Computed values

With HSE06, we obtain for an As vacancy near the interface of pseudomorphic In0.5Ga0.5As on InP(001) (3.7 Å into the In0.5Ga0.5As from interface 1, at a site bonded to 2 Ga + 2 In) (remark: one site in one model; one charge is only metastable; this method missed its lab check) a trap energy ET − Ev in In0.5Ga0.5As band-edge reference, vertical transition +1 → 0 of 1.18 eV, a reorganisation energy released in charge state 0 after vertical charge transition from +1 of 0.40 eV, a trap energy ET − Ev in In0.5Ga0.5As band-edge reference, vertical transition 0 → +1 of 0.38 eV, a reorganisation energy released in charge state +1 after vertical charge transition from 0 of 0.41 eV and a 1D configuration coordinate offset ΔQ, charge states +1/0 of 6.1 amu^½ Å.
Calculations on a single arsenic vacancy near the interface of fully strained In0.5Al0.5As on (001)-oriented In0.5Ga0.5As (in the In0.5Ga0.5As, 3.7 Å away from interface 1, site bonded to 2 gallium and 2 indium atoms) with HSE06 (remark: one site in one model; one charge is only metastable; this method missed its lab check) yield a trap energy ET − Ev in In0.5Ga0.5As band-edge reference, vertical transition +1 → 0 of 1.20 eV, a reorganisation energy released in charge state 0 after vertical charge transition from +1 of 0.42 eV, a trap energy ET − Ev in In0.5Ga0.5As band-edge reference, vertical transition 0 → +1 of 0.37 eV, a reorganisation energy released in charge state +1 after vertical charge transition from 0 of 0.41 eV and a 1D configuration coordinate offset ΔQ, charge states +1/0 of 5.9 amu^½ Å.
Calculations on interstitial O near the interface of Al2O3 on cation-terminated In0.5Ga0.5As(001) (0.8 Å into the In0.5Ga0.5As from interface 2, the lower cation-terminated (001) face of In0.5Ga0.5As against Al2O3, bonded to 1 As + 1 In at charge 0, bonded to 1 Ga + 2 In at charge -2) with HSE06 (remark: one site in one model; one charge is only metastable; this method missed its lab check) yield a trap energy ET − Ev in In0.5Ga0.5As band-edge reference, vertical transition -1 → -2 of 0.21 eV, a reorganisation energy released in charge state -2 after vertical charge transition from -1 of 0.35 eV and a 1D configuration coordinate offset ΔQ, charge states -1/-2 of 3.2 amu^½ Å.